HSE06 on r²SCAN geometries run on Ga-Zn-O in the amorphous phase (Ga:Zn at. ratio 1:2), O atom (neighbours Zn at 1.95 Å (which has 4 O), Zn at 1.95 Å (4 O), Zn at 1.99 Å (3 O), Zn at 2.06 Å (4 O); 2.98 Å from the defect) at an O vacancy (charge 0; the missing O was bonded to 1 Ga and 2 Zn; nearest metals Zn at 1.3 Å, Ga at 1.6 Å, Zn at 1.7 Å, Zn at 3.4 Å and Ga at 3.5 Å) (remark: such values missed their lab check; a learned potential made the glass) finished: quadrupole coupling C_Q of ¹⁷O = 3.70 MHz, field-gradient asymmetry η = 0.66
r²SCAN+rVV10 run on adsorbate-free NiO(100), etch step *OH + *OH → *O + H2O(g) (H2O forming from OH and a neighbouring OH; once the site has reacted with 2 HF), 1.38 nm² slab cell (remark: not checked against measurements; no Hubbard U; the initial surface may have a lower form; the reference surface relaxed to a lower form) finished: reaction energy (to the separated products) = 1.25 eV
r²SCAN+rVV10 run on amorphous TiSi2O6, one Kr atom, at one cell's lowest site, centred 3.05 Å from the nearest atom of the undisturbed glass, closest contact Kr to O 3.16 Å, at rest (remark: a learned potential made the glass) finished: Bader charge of Kr = 0.01 e, largest displacement of an atom of the glass = 0.11 Å, strain energy of the glass = 0.02 eV
PBEsol run on isolated Au atom adsorbed at the B-type ledge of Hf(0001) (triangular microfacet geometry) finished: energy at the step's foot relative to the terrace = -0.305 eV
ωB97M-V with measured sublimation enthalpies and rev-vdW-DF2's formation energy of the solid run on reaction Cu(hfac)(cod)(g) + Al(CH3CH(CH2)CH3)3(g) → CuAl(s) + cod(g) + 1/3 CH3C(CH2)CH3(g) + 14/3 CH2CCH2(g) + 5/3 CO(g) + 1/3 H2O(g) + 6 HF(g), cod: 1,5-cyclooctadiene, hfac: hexafluoroacetylacetonate (remark: this method missed its lab check) finished: reaction enthalpy at 298 K = 8.59 eV
rev-vdW-DF2 run on decomposition of surface-bound Al(CH2CHCH2)(C2H5) to surface-bound Al(C2H5) and CH2CHCH2 on aluminum-terminated Ni2Al3(10-11) (remark: the saddle has no imaginary mode on a rigid slab) finished: Al-C distance in the transition state (breaking bond) = 2.73 Å, net Bader charge on the adsorbate in the transition state = -1.71 e, zero-point correction to the forward barrier = -0.01 eV
ωB97M-V//ωB97X-D3(BJ) run on precursor complex in the gas-phase ligand metathesis of HfH2I2 with SiH4 giving HfH3I and SiH3I, singlet state (remark: not checked against measurements) finished: enthalpy at 298 K relative to the separated reactants = -34.4 kJ/mol
r²SCAN on r²SCAN+rVV10 geometries run on pristine cobalt (0001) substrate, C atom (bonded to H, 2 C and Ru, and to Co of the surface) of intact adsorbed RuCp2, surface coverage 1.19 nm⁻² (remark: partly dissociated, with a bond stretched by over 18%; at best metastable, as a reacted form is lower) finished: Bader charge of C (ground state) = -0.23 e, Bader charge of C (with the core hole, counting its charge) = -1.09 e, adsorbate's gain of Bader electrons with the core hole (which overstates the charge transfer) = 0.90
r²SCAN+rVV10//rev-vdW-DF2 run on Mo(C6H6)(a) → Mo(a) + C6H6(a) step on the Mo(321) slab with a pre-existing O adlayer of 16.2 atoms per nm², slab cell with a surface area of 1.11 nm² (remark: this method puts whole depositions too far uphill; an adsorbed state may be short-lived) finished: reaction energy (each species adsorbed separately) = 2.10 eV
PBEsol + non-self-consistent spin-orbit coupling on rescaled r²SCAN geometries run on tetragonal zirconium trialuminide [I4/mmm], tetragonal D0₂₃ phase, Pearson symbol tI16 (remark: not checked against measurements) finished: bulk ballistic conductance per area at 300 K (along [1-10]) = 0.434 ×10¹⁵ S/m²
r2SCAN run on rhombohedral lithium niobate [R3c], Er replacing Nb (remark: this charge state isn't settled) finished: distance from the Er atom to its nearest neighbour, O (charge +3) = 2.08 Å, displacement of the Er atom from the lattice site (charge +3) = 0.27 Å, distance from the Er atom to its nearest neighbour, O (charge +2) = 2.08 Å, displacement of the Er atom from the lattice site (charge +2) = 0.23 Å
rev-vdW-DF2 on r²SCAN+rVV10 geometries run on TiO2 in the amorphous state, one N2 molecule, at one cell's bottleneck, in a ring of 7 Ti and 7 O atoms, centred 1.51 Å from the nearest atom of the undisturbed glass, closest contact N to Ti 2.21 Å (remark: not checked against measurements; a learned potential made the glass; bonds of the glass change; a lower path may be missing) finished: barrier to permeation (highest point of the easiest path through the glass, relative to the free gas) = 3.79 eV, barrier to diffusion (highest point of the easiest path through the glass, relative to the lowest site) = 2.56 eV